Calculated properties

transition-state theory on r2SCAN+rVV10 run on clean GaAs(001)-c(4×4)β, reaction GeH4(g) → GeH3* + H* (dissociative adsorption) at the two atoms of one dimer (bare As and bare As), the dimer is the middle one of its block, 1.28 nm² cell (remark: this method missed its lab check on barriers) finished: log10 of the rate of crossing the barrier in s⁻¹ (from the gas at 1 Torr, per free site, 400 °C) = -7.5, log10 of the rate of crossing the barrier in s⁻¹ (from the gas at 1 Torr, per free site, 550 °C) = -5.5, log10 of the rate of crossing the barrier in s⁻¹ (from the gas at 1 Torr, per free site, 700 °C) = -4.1, log10 of the rate constant of crossing the barrier in s⁻¹ (from the adsorbed state, 400 °C) = 0.0, log10 of the rate constant of crossing the barrier in s⁻¹ (from the adsorbed state, 550 °C) = 2.2
r2SCAN+rVV10 run on vacancy-compensated Sr-doped Pca2₁ HfO2, Sr on 6.25% of cation sites and vacancies on 3.12% of O sites, (111) film at +2% biaxial strain, one quasi-random Hf30Sr2O62 cell, uniform polarization reversal with the polar and spacer layers swapping roles (remark: this method missed its lab check; the polar phase is strongly distorted; real films switch at far lower fields) finished: intrinsic coercive field from the path's steepest slope (forward) = 7.3 MV/cm, intrinsic coercive field from the path's steepest slope (backward) = 6.4 MV/cm
r2SCAN+rVV10 run on 2-atom indium cluster on oxygen-covered W(110) (1/2 monolayer, three-fold hollows, 2×1), lowest flat-lying form finished: shortest In-In distance within the cluster = 3.14 Å, shortest distance to a surface O atom = 2.66 Å, net Bader charge on the cluster = 0.73 e, net Hirshfeld spin moment on the cluster = 0.0 μB, adhesion energy against the free cluster frozen in this shape (positive if bound) = 4.24 eV
hybrid DFT (HSE06) run on β-silicon nitride, rhenium substituting for silicon, charge 0, spin 1/2, about Cs symmetry, nucleus: Re with 5 N at 1.89 to 2.58 Å, part of the defect and with the most spin (remark: transition-metal guests' couplings missed their lab check; the orbital term is left out, and may be large) finished: axial ¹⁸⁷Re hyperfine coupling b (A∥ = a + 2b) = -223 MHz
RPBE-D3//r2SCAN+rVV10 run on ClF3 on hydroxylated β-Ga2O3(010) with 5.8 nm⁻² terminal and 5.8 nm⁻² bridging OH, coverage 0.73 per nm², reacted: split into F2Cl (on O) and F (on Ga), 1 Cl-F bond opened (remark: not checked against measurements; other products may be lower) finished: reactive adsorption energy from the gas (negative if exothermic) = -1.92 eV
rev-vdW-DF2 run on SiH3Cl adsorbed on Si-terminated CoSi2(111) precovered with 3.4 (EtCp) per nm², 1.49 nm² cell (remark: this method missed its lab check on clean surfaces; the layer has a lower arrangement that the search missed) finished: adsorption energy (negative if bound) = -0.34 eV
harmonic transition-state theory on optB88-vdW//rev-vdW-DF2 run on Me-amd_ads → CH3NC(CH3)NCH2_ads + H_ads on Al/Ru-terminated RuAl(110), Me-amd: N,N'-dimethylacetamidinate (remark: the same calculation in rev-vdW-DF2 missed its lab check on barriers) finished: log10 of the forward rate constant in s⁻¹ (200 °C) = 7.6, log10 of the forward rate constant in s⁻¹ (300 °C) = 8.4, log10 of the forward rate constant in s⁻¹ (400 °C) = 9.0, log10 of the backward rate constant in s⁻¹ (300 °C, per site at unit coverages) = 4.5
transition-state theory on RPBE//r2SCAN+rVV10 run on Si(100)-(2×1), with one H on each dimer atom, etch step F2(g) → 2 F (together on a further Si), with the surface's Si-Si and Si-H parted, and Si-H formed (the first reaction of F2 near the Si-Si dimer bond of (*Si)2(*SiH)SiF), 1.18 nm² cell (remark: r2SCAN+rVV10 missed its lab check on barriers; another bond may react more easily; the saddle may be that of another motion) finished: log10 of the rate of crossing the barrier in s⁻¹ (from the gas at 1 Torr, per free site, 25 °C) = 1.6, log10 of the rate of crossing the barrier in s⁻¹ (from the gas at 1 Torr, per free site, 250 °C) = 2.5, log10 of the rate of crossing the barrier in s⁻¹ (from the gas at 1 Torr, per free site, 600 °C) = 3.2